First-principles data

Ti2Os4SnSi (P4/mmm), (201) surface / DFT-r2SCAN / work function: 4.42 eV
AcThRh2 (Pmmn) / DFT-r2SCAN / formation enthalpy: -0.85 eV atom⁻¹
Pr10H3(SeH)3Se12 (P63/m) / DFT-r2SCAN (remark: 4f moments left out) / net magnetization: 0.00 μB/atom
Cu24AsSe9S2 (P1) / DFT-r2SCAN / volume: 16.4 Å³/atom
Sc3N2S (P63/mmc) / DFT-r2SCAN / density: 4.05 g/cm3 / decomposition energy ΔEd (compound minus competing phases): 21 meV atom⁻¹ / atomization energy per atom: 6.24 eV atom⁻¹ / total density of states (TDOS) at EF: 0.21 per eV per atom
Ca3CoAs4O14 (C2) / r2SCAN+U / formation enthalpy: -2.12 eV atom⁻¹
PtTi15O32 (Fmmm) / DFT-r2SCAN / formation enthalpy: -3.14 eV atom⁻¹
Ni3Zn18Si19P40 (P1) / DFT-r2SCAN / density: 3.48 g/cm3 / decomposition energy ΔEd (compound minus competing phases): 44 meV atom⁻¹ / atomization energy per atom: 3.67 eV atom⁻¹